{"compound": "La2PdSiO6", "space_group": "P2/m", "method": "r2SCAN meta-GGA", "V/N [Å³/atom]": 13.6}
{"compound": "Cu2ZrO3", "space_group": "P-1", "method": "r2SCAN meta-GGA", "V/N [Å³/atom]": 11.2}